Simulation summary

trigonal Ho₂O₂(CN₂) (P3̄m1, No. 164), 600 K by r²SCAN => lattice thermal conductivity along the a axis within a single 100 nm grain 4.0 W m⁻¹ K⁻¹, b-axis lattice thermal conductivity of a single 100 nm grain 4.0 W m⁻¹ K⁻¹, c-axis lattice thermal conductivity of a single 100 nm grain 2.6 W m⁻¹ K⁻¹
trigonal ZnNiCoF₆ (P3̄1c, No. 163), 300 K by r2SCAN+U => lattice thermal conductivity along the a axis within a single 100 nm grain 5.5 W m⁻¹ K⁻¹, b-axis lattice thermal conductivity of a single 100 nm grain 5.5 W m⁻¹ K⁻¹, c-axis lattice thermal conductivity of a single 100 nm grain 5.1 W m⁻¹ K⁻¹